Simulation summary

At the G0W0 with the Bethe-Salpeter equation (from r2SCAN) level, AlPO4 (C2, monoclinic) shows a calculated optical gap by G0W0 and the Bethe-Salpeter equation of 8.15 eV, an energy of the lowest direct exciton by G0W0 and the Bethe-Salpeter equation of 8.19 eV and a calculated binding energy of the exciton that the optical gap counts of 1.50 eV. Experimentally, AlPO4 (phase not stated) has an optical gap of 8.1 eV.

According to G0W0 with the Bethe-Salpeter equation (from r2SCAN), BeSiO3 (Ibam, orthorhombic) (remark: estimated for the indirect exciton, with the direct one at 8.53 eV) has a calculated optical gap by G0W0 and the Bethe-Salpeter equation of 8.34 eV.

According to G0W0 with the Bethe-Salpeter equation (from r2SCAN), YBH4Br2 (C2/c, monoclinic) (remark: estimated for the indirect exciton, with the direct one at 5.29 eV) has a calculated optical gap by G0W0 and the Bethe-Salpeter equation of 5.13 eV.

According to G0W0 with the Wannier-Mott model (from r2SCAN), Li2KP (Fm-3m, cubic) (remark: with the Wannier-Mott model standing in for that equation, estimated for the indirect exciton, with the direct one at 3.51 eV) has a calculated optical gap by G0W0 and the Bethe-Salpeter equation of 3.39 eV.